DFT results

1. Ru(0001) slab carrying a complete H adlayer in the fcc hollows, reaction HfCp(NMe2)3 → C11H22HfN3* + H* (by C-H scission; HfCp(NMe2)3 = (cyclopentadienyl)tris(dimethylamido)hafnium), 1.01 nm² of surface per supercell: RPBE//r2SCAN+rVV10 (remark: not checked against measurements) reaction energy (from the separated reactants to the adsorbed products, with the surface annealed) 1.76 eV
2. CHNH(a) → HCN(a) + H(a) on the Mo(111) facet: r2SCAN+rVV10//rev-vdW-DF2 (remark: not checked against measurements) reaction energy (each species adsorbed separately) -0.80 eV